Computed values

InZrSc2 (P4/mmm, no. 123) | DFT-r2SCAN | a: 3.343 Å | lattice parameter c: 8.282 Å | density: 5.308 g/cc | ⟨d_NN⟩: 3.122 Å | shortest Sc–X distance (X in the first shell): 3.101 Å | longest Sc–X distance (X = first-shell neighbor): 3.343 Å
Sn2Si2CGe3 (Cm, no. 8) | DFT-r2SCAN | a: 13.07 Å | length of lattice vector b: 3.920 Å | lattice parameter c: 6.802 Å | density: 5.059 g/cc | ⟨d_NN⟩: 2.226 Å | β (conventional cell): 99.52 °
NiFe2Mn (I4/mmm, no. 139), +1% biaxial strain in the (001) plane | DFT-PBEsol (remark: doubtful) | a: 3.489 Å | lattice parameter c: 7.081 Å | density: 8.681 g/cc | ⟨d_NN⟩: 2.467 Å | shortest Fe–X distance (X in the first shell): 2.467 Å | longest Fe–X distance (X = first-shell neighbor): 2.485 Å
SnPb2MgS4 (P2/m, no. 10), -1.2% uniaxial strain along [100] | DFT-r2SCAN | a: 6.947 Å | length of lattice vector b: 4.063 Å | lattice parameter c: 7.126 Å | density: 5.991 g/cc | ⟨d_NN⟩: 2.796 Å | shortest Mg–X distance (X in the first shell): 2.704 Å
AlScCu2Se4 (I-42m, no. 121) | DFT-r2SCAN | a: 5.760 Å | lattice parameter c: 11.02 Å | density: 4.679 g/cc | ⟨d_NN⟩: 2.430 Å | shortest Sc–X distance (X in the first shell): 2.587 Å | longest Sc–X distance (X = first-shell neighbor): 2.587 Å
Al5RhZr (P4/mmm, no. 123) | DFT-r2SCAN | a: 4.180 Å | lattice parameter c: 6.754 Å | density: 4.630 g/cc | ⟨d_NN⟩: 2.611 Å
Cu2Ni3Co (P3m1, no. 156) | DFT-r2SCAN | a: 2.474 Å | lattice parameter c: 12.24 Å | density: 9.267 g/cc | ⟨d_NN⟩: 2.466 Å
Ti2Pr2O5S2 (I4/mmm, no. 139) | DFT-PBEsol | a: 3.814 Å | lattice parameter c: 22.89 Å | density: 5.203 g/cc | ⟨d_NN⟩: 2.166 Å